Simulation summary

## SiGe [P-3m1], (11-20) surface, 5.9 Å film, hydrogen-capped
DFT (PBE) results
centre-to-centre vertical distance between the film's highest and lowest atoms other than hydrogen: 3.986 Å
d_min (non-H atoms only): 2.361 Å

## diamond-cubic Ge [Fd-3m], (001) surface, 7.1 Å film, hydrogen-capped
r2SCAN meta-GGA results
centre-to-centre vertical distance between the film's highest and lowest atoms other than hydrogen: 5.568 Å
d_min (non-H atoms only): 2.433 Å

## diamond cubic Si [Fd-3m], (110) surface, 17.4 Å film, hydrogen-capped
DFT (PBE) results
centre-to-centre vertical distance between the film's highest and lowest atoms other than hydrogen: 15.42 Å
d_min (non-H atoms only): 2.353 Å

## 4H-silicon carbide [No. 186], (10-10) surface plane, 5.3 Å film, hydrogen-capped
DFT (PBEsol) results
centre-to-centre vertical distance between the film's highest and lowest atoms other than hydrogen: 4.420 Å
d_min (non-H atoms only): 1.878 Å